Simulation summary

* HfTaAg in P4/nmm, tetragonal: LAK average DOS within approximately ±0.2 eV of the Fermi level 0.851 states/eV per atom
* MnFe2 in Cmcm, orthorhombic: WC average DOS within approximately ±0.2 eV of the Fermi level 1.171 states/eV per atom